When the point defect Hf_Ga in cubic GaP (charge 0, spin 1/2, about D2 symmetry, nucleus: P with 4 Ga at 2.35 to 2.36 Å, 5.99 Å from the atom with the most spin, mean of 4 alike) is calculated with DFT-HSE06, the site spin magnetisation (Voronoi-cell integration) is 0.006 electrons and the p contribution to the site's PAW-sphere spin magnetisation is 0.002 electrons. We ran DFT-HSE06 on Al_Hf–N_O in HfO₂ (No. 29) (charge +3, spin 1/2, on the O site with 3 Hf at a mean 2.10 Å, about C1 symmetry, nucleus: O with 1 Al at 1.89 Å and 3 Hf at 2.15 to 2.26 Å, 2.59 Å from the atom with the most spin) (remark: the electron may be partly the host's own) and found that its ¹⁷O principal hyperfine coupling constant (smallest in magnitude) is 1.39 MHz, its ¹⁷O principal hyperfine coupling constant (middle by magnitude) is 1.61 MHz, its ¹⁷O principal hyperfine coupling constant (largest in magnitude) is -4.79 MHz and its A_iso^core(¹⁷O) is 1.38 MHz. When a C atom (bonded to 2 H, O and C; one of 4 alike) of intact adsorbed Zr(OEt)4 on α-cristobalite SiO₂(101) surface with 4.9 single silanol groups per nm² (adsorbate coverage of 0.61 per nm²) is calculated with r2SCAN ΔSCF on r2SCAN+rVV10 geometries (remark: its lab check passed, but had no case like this), the C 1s binding energy (referenced to the vacuum level of the adsorbate-free surface, calibrated to one measured line) is 291.77 eV. We ran r2SCAN+rVV10 on dicobalt hexacarbonyl tert-butylacetylene adsorbed on bare GaAs(110) (adsorbed as the whole molecule, 0.74 per square nanometre) and found that its closest nonbonded contact between adsorbate O and surface Ga is 2.95 Å and its maximum change in Co–C bond length upon adsorption is 0.020 Å. We ran DFT-r2SCAN on an H atom (neighbours Ga at 1.53 Å (which has 3 O), In at 2.45 Å (5 O); nearest O at 2.28 and 2.48 Å) at an O vacancy holding two H (charge 0; as two H on metals; the missing O was bonded to 2 In and 2 Ga; nearest metals Ga at 1.8 Å, In at 2.3 Å, Ga at 2.5 Å, In at 2.6 Å and Ga at 3.5 Å) in amorphous In-Ga mixed oxide with a molar In-to-Ga ratio of 3:1 (remark: such values missed their lab check, which had only other elements; a learned potential made the glass) and found that its ²H C_Q is 0.091 MHz and its ηQ is 0.09. We ran DFT-r2SCAN on an O atom (bonded to 1 Ga and 3 Zn; to 1 Ga and 2 Zn without the defect; 2.97 Å from the defect) at interstitial H (charge -1; as H on metal; nearest metals Zn at 1.6 Å, Zn at 1.8 Å, Ga at 3.1 Å, Ga at 3.2 Å and Zn at 3.3 Å) in amorphous Ga-Zn mixed oxide with a molar Ga-to-Zn ratio of 1:1 (remark: not checked against measurements; a learned potential made the glass; usually not the lowest form at this charge; without the cell's charged background, about 0.2 eV higher per unit of positive charge; with the core hole its sign may differ) and found that its initial-state O 1s core-level shift (CLS) from the mean O binding energy in the defect-free film is -0.23 eV and its initial-state O 1s core-level binding energy shift relative to the same atom in the defect-free structure is 0.34 eV. We ran optB88-vdW//rev-vdW-DF2 on the reaction Hf(CH3O)(MeCp)2(CH3)(NH)* → Hf(CH3O)(MeCp)2(NH)* + CH3* on Hf/N-terminated HfN(100) (remark: this method puts whole depositions too far uphill) and found that its reaction energy relative to isolated adsorbed species, without coadsorbate interactions is -0.97 eV. We ran transition-state theory on r2SCAN+rVV10 on the reaction Y-O + NH3 → Y-NH2 + H-O of one molecule with one Y-O bond in vitreous Y₂Si₂O₇ (one representative bond of length 2.37 Å between the attacked Y (bound to 7 O) and the departing O (bound to 1 Si and 2 Y, at 87° and 129° to the bond)) (remark: not checked against measurements; a learned potential made the glass; other bonds change too; the search is unsure in glasses with a metal; rough, as the saddle's unstable mode wasn't resolved; the attacked bond doesn't fully break; no tunnelling or back reaction) and found that its log10 rate coefficient (s⁻¹, molecule already at the bond, 400 °C) is 7.9, its common logarithm of the rate per bond in s⁻¹ at sorption equilibrium with 1 bar of gas at 400 °C is -14.5, its log10 rate coefficient (s⁻¹, molecule already at the bond, 900 °C) is 10.2 and its common logarithm of the rate per bond in s⁻¹ at sorption equilibrium with 1 bar of gas at 900 °C is -6.2. When the point defect Se_O in monoclinic Ga₂O₃ (charge +3, spin 1/2, on the O site with 3 Ga at a mean 1.91 Å, about C1 symmetry, nucleus: O with 3 Ga at 1.81 to 1.94 Å, 2.98 Å from the atom with the most spin) is calculated with r2SCAN on HSE06 geometries (remark: this charge is never the stable one), the ¹⁷O nuclear quadrupole coupling e²Qq/h is 6.23 MHz and the site spin magnetisation (Voronoi-cell integration) is 0.041 electrons. We ran LAK on r2SCAN geometries on an O atom (bonded to 4 In; 3.01 Å from the defect) (the higher in coupling of 2 such) at an O vacancy holding one H (charge +1; as H on metal; the missing O was bonded to 4 In; nearest metals In at 2.3 Å, In at 2.4 Å, In at 2.5 Å, In at 2.5 Å and In at 3.0 Å) in amorphous-phase In₂O₃ (remark: such values missed their lab check; a learned potential made the glass) and found that its NQCC C_Q for ¹⁷O is 3.17 MHz. When the gas-phase dissociative ionization e⁻ + Fe(CO)3(py) → Fe(CO)2(py)⁺ + CO + 2 e⁻ (py: pyridine) is calculated with ωB97M-V//ωB97X-D3(BJ) (remark: not checked against measurements; far from the other functionals), the minimum energy thermochemically required for the reaction at 0 K is 6.73 eV. We ran r2SCAN+rVV10//rev-vdW-DF2 on the reaction Ir(EtCp)(CO)2* + O* → Ir(CO)2* + cyclo[C(CH2CH3)(O)CHCHCHCH]* on Ir(111) precovered with 7.4 O per nm² (simulation cell of 1.61 nm² in the surface plane) (remark: the same calculation in rev-vdW-DF2 missed its lab check on clean surfaces' barriers; the barrier may be too low, as DFT didn't follow the whole path; DFT didn't follow the whole path) and found that its E_act vs. separately adsorbed reactants is 1.57 eV. We ran r2SCAN + T-matrix on the point defect Znᵢ in cubic AlP (q = +2) (remark: not checked against measurements; the defect's scattering is probably a little low; a charged defect's resonance can depend on the cell's size) and found that its f_res,min from the phonon scattering phase shifts, sharp or broad resonance is 3.1 THz. We ran rev-vdW-DF2//r2SCAN+rVV10 on the reaction NH2N(CH3)2(g) → NH2* + N(CH3)2* (dissociative adsorption; NH2 goes to the Ga rest atom and N(CH3)2 to the Ga adatom) at an adatom and the nearest rest atom (bare Ga and bare Ga) on clean GaN(0001) with a 2×2 Ga-adatom reconstruction (1.05 nm² slab cell) (remark: not checked against measurements) and found that its energy of adsorption before reaction, with negative values for bound states is -1.38 eV and its ΔE_rxn from the separated reactants to the product is -3.15 eV. When the etch step CH3F(g) → CH3 (on 1 O) + F (on 1 Al) (CH3F breaking its C-F bond) on pristine α-Al₂O₃(11̄02) (periodic slab with a lateral area of 1.22 nm²) is calculated with rev-vdW-DF2//r2SCAN+rVV10 (remark: not checked against measurements), the energy change on adsorption of the intact reactant (negative if bound) is -0.77 eV and the reaction energy ΔEr (product relative to isolated reactants) is -1.55 eV. When a-InGaZnO₄ containing one V_O (cooling rate = 270 K/ps) (model 6 (168 atoms/cell)) is calculated with HSE06 (relaxed in HSE06) + transition-state theory with r2SCAN prefactors (remark: a learned potential made the glass; not checked against measurements), the log10 of the frequency factor D0 for diffusion in cm²/s, charge +2, 100–400 °C is -1.6. When the reaction HI* → H* + I* on Mo(110) precovered with 3.6 PF3 per nm² (1.12 nm² cell) is calculated with r2SCAN+rVV10//rev-vdW-DF2 (remark: not checked against measurements), the reaction energy relative to isolated adsorbed species, without coadsorbate interactions is -2.55 eV. We ran PBEsol on HSE06 geometries on an O vacancy (charge +2; 0.1 Å into the amorphous Al2O3 from the interface; nearest its centre are O at 2.1 Å, Al at 2.1 Å and O at 2.4 Å) in a stack of a-HfO₂/a-Al₂O₃ stack (remark: atoms' shifts narrowly missed their lab check; one small model of the interface; includes a wider rearrangement of the stack; atoms move off their sites; a lower structure may be missing) and found that its initial-state contribution to the defect-induced O 1s binding-energy shift ΔEB of an individual atom 2.7 Å from the defect center (algebraically higher of 2 distinct shifts at that distance) is 0.57 eV, its defect-induced initial-state O 1s CLS of a single atom at 3.0 Å from the centre of the defect is 0.44 eV, its initial-state Al 2p BE shift due to the defect for the atom with the lower of 2 distinct values 3.1 Å from its center is 0.36 eV, its initial-state contribution to the defect-induced Al 2p binding-energy shift ΔEB of an individual atom 3.1 Å from the defect center (algebraically higher of 2 distinct shifts at that distance) is 0.55 eV, its initial-state O 1s BE shift due to the defect for the atom with the lower of 2 distinct values 3.1 Å from its center is -0.38 eV and its initial-state contribution to the defect-induced O 1s binding-energy shift ΔEB of an individual atom 3.1 Å from the defect center (algebraically higher of 2 distinct shifts at that distance) is 0.28 eV. We ran DFT-HSE06 on self-trapped holes (a peroxide at charge +2) in amorphous In-Ga oxide (In:Ga = 1:5) (within a few Å of an O site at EV, initially d(O–Ga) = 1.85, 1.90 Å and d(O–In) = 2.23 Å) (remark: a learned potential made the glass; not checked against measurements, and a related check on crystals missed; a single hole may be bound too weakly; one site in one model) and found that its charge-state transition level (+2/+1) under the CBM is 1.96 eV, its charge-state transition level (+1/0) under the CBM is 2.56 eV, its charge-state transition level (+2/+1) referenced to the VBM is 1.31 eV and its charge-state transition level (+1/0) referenced to the VBM is 0.70 eV. We ran r2SCAN+rVV10 on r2SCAN geometries on an extra Ru atom in amorphous GeSe (charge +2, Fermi level at mid-gap, mean over cells' lowest sites) (remark: not checked against measurements; a learned potential made the glass; the glass settled further in some cells) and found that its heat of solution relative to bulk Ru is 0.02 eV and its solution energy relative to a free ruthenium atom is -6.65 eV. We ran DFT-PBEsol on the band of the Si-H stretch of SiH bonded to three Si (2 modes per cell) beside the reacting site before the step B2H6(g) → BH3* + BH3(g) (at two neighbouring top atoms (bare Si and bare Si)) on otherwise hydrogen-covered silicon (111) face (lateral cell size 1.2 nm²) and found that its intensity-weighted average harmonic wavenumber is 2090 cm^-1. When the vapor-phase ligand metathesis of RuOF₄ with AlI₃ giving RuOF₃I and AlFI₂ is calculated with CCSD(T)//ωB97X-D3(BJ) (remark: not checked against measurements), the enthalpy of reaction at 298 K is -124.2 kJ/mol. We ran HSE06 ΔSCF on r2SCAN geometries on an O atom (of a hydroxyl; neighbours Ga at 2.00 Å (which has 5 O), In at 2.14 Å (6 O); H at 1.022 Å; 1.02 Å from the defect) at interstitial H (charge -1; as a hydroxyl; nearest metals In at 2.3 Å, Ga at 2.5 Å, Ga at 2.6 Å, Ga at 2.7 Å and Zn at 3.0 Å) in amorphous phase of In-Ga-Zn-O with 2:3:1 cation stoichiometry (remark: a learned potential made the glass; metals trap two of the electrons, and in HSE06 such forms are almost never as stable as charge +1; includes a lasting rearrangement of the glass; without the cell's charged background, about 0.2 eV higher per unit of positive charge) and found that its oxygen 1s core-level binding energy minus its mean value in the film without defects is -0.08 eV. When BeSe (No. 216) (tensile loading in the [111] direction, uniaxial stress state) is calculated with RPBE (remark: the same calculation in r2SCAN missed its lab check), the ideal strength in tension (first peak of the true stress vs. strain curve) is 10.8 GPa.